Simulation summary

crystal	case	theory	remark	result
the aqueous cleavage of the Si-N bond of Si(NHSiH3)3-NH2 (a cluster model of silicon nitride) by H2PO4⁻	3 further explicit waters, etchant at 1 mol/L, associative path	ωB97M-V/SMD//B3LYP-D4	this method missed its lab check	electronic energy of the reactant complex relative to the separated reactants -49.4 kJ/mol; electronic energy of the first transition state relative to the separated reactants (Si-O forms) -39.1 kJ/mol; electronic energy of the intermediate relative to the separated reactants (adduct) -88.6 kJ/mol; electronic energy of the second transition state relative to the separated reactants (Si-N breaks) -75.9 kJ/mol; electronic energy of the product complex relative to the separated reactants -117.5 kJ/mol
breaking of the Si-O bond in a cluster model of SiO2, Si(OSiH3)(OH)2-OSiH3, on reaction with H2SO4 in the aqueous phase	reactants plus 3 explicit H2O, preformed etchant complex conc. 1 M, associative mechanism	ωB97M-V/SMD//B3LYP-D4	this method missed its lab check	electronic energy of the reactant complex relative to the separated reactants -55.6 kJ/mol; electronic energy of the first transition state relative to the separated reactants (Si-O forms and 2 H transfers) -1.9 kJ/mol; electronic energy of the intermediate relative to the separated reactants (adduct) -18.9 kJ/mol; electronic energy of the second transition state relative to the separated reactants (Si-O breaks) -5.8 kJ/mol; electronic energy of the product complex relative to the separated reactants -28.1 kJ/mol